[r²SCAN+rVV10] ML NbOI2 (NbOI2 structure), subjected to +2% biaxial strain, after structural optimization of a polar input geometry (remark: not checked against measurements): 2D stress along the metal-oxygen chain axis (positive if tensile) = 1.68 N/m, 2D stress along the halogen-bridged axis (positive if tensile) = 1.44 N/m
[optB88-vdW//rev-vdW-DF2] CH3C(N)NC(CH2)O* → CH3C(N)NCCH2* + O* on Cu(111) (remark: not checked against measurements): surface reaction energy ΔE, each adsorbate in its own cell = 1.02 eV
[r²SCAN+rVV10] Bi_n (n = 5) on O-precovered Ru(0001) (¼ ML O in hcp hollows, 2×2 periodicity), lowest-energy non-flat-lying structure (remark: the slab's magnetism may be an artefact): smallest Bi-Bi separation within the cluster = 3.11 Å, shortest adsorbate–O(surface) distance = 2.70 Å, net Bader charge of the cluster = 1.20 e, Σm_Hirshfeld over the cluster atoms (spin only) = 0.0 μB, E_adh, frozen free-cluster reference (positive = bound) = 10.27 eV
[LDA] Al0.75Sc0.25N with 12.5% cation-site Zr doping compensated by 4.17% cation-site vacancies in the layered-hexagonal (h-BN-type) phase, layers held planar, relaxed lattice parameters and positions (zero stress), one Al28Sc12Zr6N48 SQS, no configurational averaging (remark: not checked against measurements): a-axis lattice constant = 3.438 Å, lattice constant c = 4.299 Å
[TASK] an O vacancy with added 2 H near the interface of amorphous SiO2 on amorphous InGaZnO4, 1.3 Å into the amorphous InGaZnO4 from interface 1 (remark: one site in one model; the glass itself may hold the carrier; the passivant doesn't stay bonded at the defect; includes a wider rearrangement of the stack; an unsure charge correction; the same calculation in HSE06 missed its lab check): defect level (+4/+2) above EV of a-InGaZnO4 = 1.57 eV
[transition-state theory on HSE06-D3(BJ)//r²SCAN+rVV10] hydroxylated monoclinic ZrO2 (-111) surface with a bridging OH density of 4.5 nm⁻², MoO2Cl2 adsorbed on a full inhibitor layer of aniline (bound by aniline + OH* → C6H6N* + H2O; 2.3 per nm²), 1.33 nm² supercell, gas pressure 10 Pa (remark: not checked against measurements; with estimated vibrations): base-10 logarithm of the equilibrium fractional coverage of the intact adsorbate at 400 °C, without reactions = 0.0
[RPBE on rescaled r²SCAN geometries] hexagonal vanadium disilicide (No. 180), isolated [2-1-10] nanowire with a diameter of 0.79 nm, made, 18 atoms per unit cell, composition V6Si12 (remark: partly reconstructed from the ideal cut; functionals differ widely on its moments): Fermi-level DOS per atom = 0.474 states/(eV atom)
[HSE] β-trisilicon tetranitride (No. 176), vanadium dopant on a Si site, most stable configuration of each charge state (remark: not checked against measurements): relaxation volume in charge state -1 with the Fermi level at the valence band maximum = 8.5 Å3, relaxation volume (charge state -1, electron reservoir at the CBM) = 6.3 Å3
[r²SCAN on r²SCAN+rVV10 geometries] hydroxylated monoclinic HfO2(-111), with 2.3 terminal OH and 2.3 bridging OH per nm², surface O atom (bonded to Hf, and to Hf of the adsorbate; accepting an H bond from O; level with the adsorbate-free surface's top heavy atom) beside the adsorbed product of the step O-Hf(NEtMe)3* + O3 → O-Hf(NEtMe)2(NMeCHMe-OOOH)* (earlier: Hf(NEtMe)4 binds at O-H and loses NEtMe as HNEtMe), coverage 0.76 per nm² (remark: the product may have lower forms): ground-state QTAIM charge of O = -1.23 e, q_Bader(O) with the core hole (hole charge included) = -0.75 e
[ωB97X-D3(BJ)] MoO2Br2 + Si2H6 → MoO2(SiH3)Br + SiH3Br (silylation, gas phase) (remark: a species has a lower, rearranged form): length of the newly formed Mo–Si bond in the first product = 2.55 Å, Mayer bond index for the Mo-Si bond formed in the first product = 0.94, partial atomic charge (Hirshfeld) on Mo in product 1 = 0.75 e
[scalar-relativistic r²SCAN] an isolated pair of neutral Y and La atoms, lowest electronic state found, positive if the La end is positive: permanent dipole moment (PDM) at R = 0.35 Å = -2.78 D, permanent dipole moment (PDM) at R = 0.4 Å = -3.28 D, permanent dipole moment (PDM) at R = 0.45 Å = -3.01 D, permanent dipole moment (PDM) at R = 0.5 Å = -1.72 D, permanent dipole moment (PDM) at R = 0.6 Å = -1.29 D, permanent dipole moment (PDM) at R = 0.7 Å = -1.53 D
[r²SCAN+rVV10] AlN (wurtzite), Mg content 33.3% and Ta content 16.7% of cation sites, unstressed single-domain crystal, disorder represented by a single Al24Mg16Ta8N48 quasirandom cell (remark: this method missed its lab check; uncertain, as one strain is very soft): piezoelectric coefficient d31 = -13.0 pm/V, piezoelectric coefficient d15 = -2.0 pm/V